DFT (LDA) predicts that wurtzite GaN with 25% Zn and 25% Ge on the cation sublattice (fully relaxed Ga24Zn12Ge12N48 supercell, one special quasi-random structure) (remark: not checked against measurements) has a longitudinal sound speed along c at open circuit of 7.91 km/s. DFT-PBEsol gives wurtzite ZnO with 16.7% Na and 16.7% Y on the cation sublattice (fully relaxed Zn32Na8Y8O48 supercell, one special quasi-random structure) (remark: not checked against measurements) a longitudinal sound speed along c at open circuit of 5.37 km/s. r²SCAN+rVV10 predicts that wurtzite Al0.67Sc0.33N with As on 8.33% of the anion sites (stress-free, one quasi-random Al32Sc16N44As4 cell) has a longitudinal sound speed along c at open circuit of 8.79 km/s. r²SCAN+rVV10 predicts that wurtzite GaN with 8.33% Sr and 8.33% Sn on the cation sublattice (fully relaxed Ga40Sr4Sn4N48 supercell, one special quasi-random structure) (remark: not checked against measurements) has a longitudinal sound speed along c at open circuit of 7.27 km/s. DFT (LDA) predicts that wurtzite GaN with Ca on 8.33% of the cation sites and Ti on 8.33% of the cation sites ((0001) film at 0% biaxial strain, one quasi-random Ga40Ca4Ti4N48 cell) (remark: not checked against measurements) has a longitudinal sound speed along c at open circuit of 7.49 km/s. hybrid DFT (HSE06) gives wurtzite ZnO with 16.7% Li and 16.7% Ga on the cation sublattice (fully relaxed Zn32Li8Ga8O48 supercell, one special quasi-random structure) (remark: not checked against measurements) a longitudinal sound speed along c at open circuit of 6.07 km/s. DFT (LDA) predicts that wurtzite GaN with 25% Be and 25% Zr on the cation sublattice (fully relaxed Ga24Be12Zr12N48 supercell, one special quasi-random structure) (remark: not checked against measurements) has a longitudinal sound speed along c at open circuit of 7.07 km/s. r²SCAN+rVV10 predicts that wurtzite GaN with 8.33% of the anions replaced by P (Ga48P4N44 supercell, cell shape and volume relaxed to zero stress) (remark: not checked against measurements) has a longitudinal sound speed along c at open circuit of 8.00 km/s. DFT (r2SCAN) gives wurtzite-type Zn0.67Mg0.33O containing Sc at 12.5% of cation sites and charge-balancing cation vacancies at 6.25% of cation sites (fully relaxed Zn23Mg16Sc6O48 supercell, one special quasi-random structure) (remark: not checked against measurements) a longitudinal sound speed along c at open circuit of 5.80 km/s.